Cu2ZnSnSe4 (I-42m), As substituting for Cu, 1 in 10
functional: DFT (PBEsol)
remark: doubtful
substitutional energy: 2.26 eV

tetragonal BaGaAl (P4/nmm), (100) surface, film 11.1 angstroms in thickness
functional: r2SCAN meta-GGA
work function Φ: 2.70 eV

Zr3S (P1)
functional: r²SCAN+D3(BJ)-ATM
density of states within about 0.4 eV of the Fermi energy: 0.730 states/eV per atom

trigonal BaBi2O6 (P-31m), (11-20) surface, film 8.4 angstroms in thickness
functional: HSE06 hybrid DFT
CBM depth below vacuum: 5.40 eV

tetragonal In4Ga3AlSe8 (P-42m), neutral point defect Al_In, 32-atom supercell, referenced to the pure elements
functional: HSE06 hybrid DFT
remark: doubtful: it includes the strain energy of another functional's geometry
formation enthalpy: 0.53 eV

K2CrOF5 (C2/c), neutral He interstitial, 36-atom cell
functional: r²SCAN+rVV10
total spin moment m_s of the cell: 4 μB
highest spin magnetic moment among all atomic sites: 0.940 μB

orthorhombic Rb2NiAs2 (Cmcm), neutral point defect Ni_As, supercell of 30 atoms
functional: r2SCAN meta-GGA
mean outward displacement of first-shell atoms from the defect site: 0.014 Å
maximum host-atom displacement: 0.106 Å

trigonal Ba2Mg6Ga3 (P31m), point defect Si_Ga, site fraction 1/9
functional: PET-OMat-S (machine-learned potential)
substitutional energy: -0.03 eV